DFT results

According to DFT-PBEsol, Au3Bi3Te5Se [Cm] has a ΔE$_f$ of -0.07 eV atom⁻¹.
At the DFT-HSE06 level, MgZnSe$_2$ [P4/mmm] (remark: doubtful: it includes the strain energy of another functional's geometry) shows a ΔE$_f$ of -0.96 eV atom⁻¹.
At the DFT-r2SCAN level, ZnIn2GeO6 [R3] shows a ΔE$_f$ of -1.80 eV atom⁻¹.
At the DFT-PBEsol level, RbCaSbBr$_6$ [P$\bar{3}$1m] shows a ΔE$_f$ of -1.46 eV atom⁻¹.
According to WC, BaLuTe$_2$F [P4/mmm] has a ΔE$_f$ of -2.27 eV atom⁻¹.
At the PET-MAD-S 1.6+D3(BJ) (machine-learned potential) level, Ba$_4$SbTe$_2$I [I4/mmm] shows a ΔE$_f$ of -1.98 eV atom⁻¹.
According to AM05, Ca$_2$Pt$_2$Pd$_2$P$_3$ [I$\bar{4}$m2] (remark: doubtful: it includes the strain energy of another functional's geometry) has a ΔE$_f$ of -0.98 eV atom⁻¹.
At the revTPSS level, Ti$_4$Rh$_4$AsP$_3$ [P$\bar{4}$3m] shows a ΔE$_f$ of -0.88 eV atom⁻¹.